Simulation summary

formula, symmetry, system, method, relative contribution of one type of magnetic ion to the states at the poorer band edge (DMFT) [%]
BaFeO₂, "P3₁21, trigonal", -, PBEsol+DMFT at 600 K, 46
CaTi₂O₄, "Cmcm, orthorhombic", "double counting: following, bands: pbesol, kelvin: 600", PBEsol+DMFT at 600 K, 0.00
MnScO₃, "P6₃cm, hexagonal", "double counting: following, bands: pbesol, kelvin: 600", PBEsol+DMFT at 600 K, 63
iron monoxide, "Immm, orthorhombic", "double counting: following, bands: pbesol, kelvin: 600", PBEsol+DMFT at 600 K, 0.00
cotunnite-type MnF2, Pnma, -, r2SCAN+DMFT at 600 K, 0.00
V₂SiO₄, "Pnma, orthorhombic", -, r2SCAN+DMFT at 600 K, 0.00
Al2VO4, Imma, "double counting: following, bands: pbesol, kelvin: 600", PBEsol+DMFT at 600 K, 0.00
Mg₂TiO₃, "Immm, orthorhombic", "double counting: following, bands: pbesol, kelvin: 600", PBEsol+DMFT at 600 K, 0.00
BaRuF₅, "P2₁/c, monoclinic", -, PBEsol+DMFT at 600 K, 89
perovskite YTiO3, Pnma, "double counting: following, bands: pbesol, kelvin: 600", PBEsol+DMFT at 600 K, 85
CaTi4O8, P-1, -, r2SCAN+DMFT at 600 K, 56
ZnMo₂O₄, "Fd-3m, cubic", "double counting: following, bands: r2scan, kelvin: 600", r2SCAN+DMFT at 600 K, 0.00
MgVO₂, "P4/mmm, tetragonal", "double counting: following, bands: pbesol, kelvin: 600", PBEsol+DMFT at 600 K, 84
lutetium nickelate, "Pnma, orthorhombic", "double counting: following, bands: pbesol, kelvin: 600", PBEsol+DMFT at 600 K, 0.00
2H-barium manganese trioxide, "P6₃/mmc, hexagonal", "double counting: following, bands: pbesol, kelvin: 600", PBEsol+DMFT at 600 K, 55
titanium(III) borate, "C2/c, monoclinic", "double counting: following, bands: pbesol, kelvin: 600", PBEsol+DMFT at 600 K, 93
infinite-layer SrFeO₂, "P4/mmm, tetragonal", -, PBEsol+DMFT at 600 K, 71
nickelic oxide, "Fdd2, orthorhombic", "double counting: following, bands: r2scan, kelvin: 600", r2SCAN+DMFT at 600 K, 57